## ordered Mg₀.₂₅Cd₀.₂₅Zn₀.₂₅Hg₀.₂₅Te (#25), uniaxial strain ε = +2% along [010]
r2SCAN results
harmonic mean of the directional hole effective masses: 0.235 m0
strain energy per atom: 1.701 meV atom⁻¹
uniaxial tensile stress (negative in compression): 0.869 GPa

## ThSeF₂ (#59), at the lattice parameters of ThSF₂
SCAN results
harmonic mean of the directional hole effective masses: 0.516 m0

## CaSbSe3 (R-3)
rev-vdW-DF2 results
harmonic mean of the directional hole effective masses: 1.182 m0

## Mg3SSe2 (Immm)
TPSS results
remark: doubtful
harmonic mean of the directional hole effective masses: 0.746 m0

## Bi₂Ba₂O₅ (#14), under an applied pressure of 3 GPa
r2SCAN results
harmonic mean of the directional hole effective masses: 1.444 m0

## C7H5N (Pc)
LDA results
remark: doubtful
harmonic mean of the directional hole effective masses: 2.870 m0

## FeSbSe (#14), under biaxial strain of -1.2% in the (001) plane
r2SCAN results
harmonic mean of the directional hole effective masses: 0.869 m0
strain energy per atom: 5.082 meV atom⁻¹
mean in-plane stress (negative in compression): -3.785 GPa

## zircon-type VYO₄
mBJ results
harmonic mean of the directional hole effective masses: 4.913 m0

## ZrCaO₃ (#140)
r2SCAN results
remark: doubtful
harmonic mean of the directional hole effective masses: 0.858 m0

## Al₂SSe₂ (#9), uniaxial strain ε = +0.5% along [001]
r2SCAN results
harmonic mean of the directional hole effective masses: 1.648 m0
strain energy per atom: 0.133 meV atom⁻¹
uniaxial tensile stress (negative in compression): 0.374 GPa

## MgLi₂SiS₄ (#82)
PBEsol results
remark: doubtful
harmonic mean of the directional hole effective masses: 1.326 m0

## alpha-cristobalite GeO₂ (#92)
MS2 results
harmonic mean of the directional hole effective masses: 2.647 m0

## C₆H₆N₂O₂Te (#2)
rVV10 results
harmonic mean of the directional hole effective masses: 2.181 m0

## BiSc₃O₇ (#63)
PBEsol results
harmonic mean of the directional hole effective masses: 1.352 m0

## C₆H₁₄O₅ (#5), under an applied pressure of 3 GPa
HLE16 results
harmonic mean of the directional hole effective masses: 2.828 m0

## AgCuSb₂S₄ (#31)
PBEsol results
harmonic mean of the directional hole effective masses: 1.814 m0

## VRbCl₆ (#12)
sX-LDA results
remark: doubtful
harmonic mean of the directional hole effective masses: 1.575 m0

## SnIn₂SrO₆ (#148), under biaxial strain of -0.5% in the (0001) plane
PBEsol results
remark: doubtful
harmonic mean of the directional hole effective masses: 2.112 m0

## BeGePSb (#9)
r2SCAN results
harmonic mean of the directional hole effective masses: 0.172 m0
VRH shear modulus G: 54.06 GPa
Young's modulus (Voigt–Reuss–Hill average): 129.7 GPa
ν (Hill average): 0.200
longitudinal wave speed cL in a polycrystal: 5.585 km s⁻¹

## chalcopyrite GaCuS₂, uniaxial strain ε = -0.75% along [100]
PBEsol results
harmonic mean of the directional hole effective masses: 0.350 m0
strain energy per atom: 0.224 meV atom⁻¹
uniaxial tensile stress (negative in compression): -0.463 GPa
experiment: unstrained GaCuS2 (chalcopyrite, I-42d): hole mass 0.69 m_e

## ordered Al₀.₆Ga₀.₄P₀.₄As₀.₆ (#8)
PBEsol results
harmonic mean of the directional hole effective masses: 0.244 m0

## C₁₀H₁₂O₈ (#2)
LDA results
remark: doubtful
harmonic mean of the directional hole effective masses: 5.512 m0

## F (#166), under an applied pressure of 2 GPa
LDA results
remark: doubtful
harmonic mean of the directional hole effective masses: 3.507 m0

## C₂I₄O₂Pt₂ (#15), under an applied pressure of 2 GPa
r²SCAN+D3(BJ) results
remark: doubtful
harmonic mean of the directional hole effective masses: 1.662 m0

## In3GaSe4 (P3m1), -2.4% uniaxial strain along [11-20]
rev-vdW-DF2 results
remark: doubtful: the gap is so narrow that the bands may be inverted
harmonic mean of the directional hole effective masses: 0.103 m0

## ordered Ba₀.₂Ca₀.₈Te₀.₆Se₀.₄ (#8)
r²SCAN+D4 results
harmonic mean of the directional hole effective masses: 0.416 m0

## B7NP6 (I-4m2), +1.5% biaxial strain in the (001) plane
r²SCAN-L results
harmonic mean of the directional hole effective masses: 0.328 m0

## C₆H₁₆Ga₂Cl₄N₂ (#2), at the lattice parameters of C₆H₁₆Al₂Cl₄N₂
rVV10 results
harmonic mean of the directional hole effective masses: 2.378 m0

## Hf2ZrTiO8 (C2/m), +1.5% biaxial strain in the (001) plane
r2SCAN results
harmonic mean of the directional hole effective masses: 2.114 m0
strain energy per atom: 5.240 meV atom⁻¹
mean in-plane stress (negative in compression): 4.806 GPa

## AsS₂ (#12)
optPBE-vdW results
harmonic mean of the directional hole effective masses: 0.340 m0

## BiCaSe₂Br (#12), (001) plane strained biaxially by +1.5%, remaining dimensions unchanged
PBEsol results
harmonic mean of the directional hole effective masses: 2.154 m0
strain energy per atom: 2.817 meV atom⁻¹
mean in-plane stress (negative in compression): 1.053 GPa

## C26H8F4N4S2 (P21/c)
LDA results
remark: doubtful: the gap is so narrow that the bands may be inverted
harmonic mean of the directional hole effective masses: 4.474 m0